Na2TlVO4 (I-42m), (101) surface / r2SCAN meta-GGA / surface energy per unit area: 0.33 J m-2
Al10Ga4Ca2Sr10O32Te(100) (I-4) / r2SCAN meta-GGA / surface energy per unit area: 1.03 J m-2